DFT results

HfSiO4 (I41/amd), (100) surface, slab: large
functional: r2SCAN+rVV10
adsorption energy of H₂O calculated with this run's functional: -1.27 eV

orthorhombic lithium tetrabromopalladate (0 1 0) (Cmce)
functional: r2SCAN+rVV10
adsorption energy of H₂O calculated with this run's functional: -0.69 eV

AgTe3 (Im-3m), (100) surface
functional: r2SCAN+rVV10
adsorption energy of H₂O calculated with this run's functional: -0.36 eV